First-principles data

Q: What does AM05 give for V_Si^0 (site 2 of 2) in ordered Ge0.5Si2.5N4 in I-4, No. 82 (28 atoms per supercell)?
A: The total spin moment per cell is 4 Bohr magnetons and the largest local magnetic moment (spin contribution) is 0.624 Bohr magnetons.

Q: What does GGA-PBEsol give for ordered Ga0.5Al0.5N (010) in Pmc21, No. 26 (film 16.5 angstroms in thickness)?
A: The ionisation energy is 5.82 eV.